LiLaCoAl2 in P4/mmm was studied in LDA, where its theoretical Eg equals 0.00 eV.
elpasolite Cs2NaInCl6 was studied in PET-OMAD-S (machine-learned potential), where its mean atomic volume equals 29.0 Å³ per atom.
Within r2SCAN, CsYS2O8 in P-3m1 (remark: without LO-TO splitting) is found to have a highest Γ-point phonon frequency of 1287 cm-1.
Within MACE-MPA-0 (machine-learned potential), Pb2SnSeS2 in C2/c is found to have a mean atomic volume of 27.5 Å³ per atom.
Within PBEsol+DMFT, L12-ordered CrPt3 ((001) biaxial strain, ε = -1.5%) is found to have a largest lasting magnetic moment of any d shell in the paramagnetic regime of 3.437 Bohr magnetons and a max. instantaneous d moment of 3.701 Bohr magnetons.
Within HSE06, Hf2CSn MAX phase (shear strain of +2.25% between the [1-100] and [0001] directions) is found to have a theoretical Eg of 0.00 eV.
Sc2InN3 in P-3m1 (-3.6% biaxial strain in the (0001) plane, other dimensions held) was studied in evGW@r2SCAN, where its theoretical Eg^dir equals 3.485 eV.
Within PBEsol, ordered Na0.5Li1.5Te in P-4m2 is found to have a bulk modulus of 25 GPa.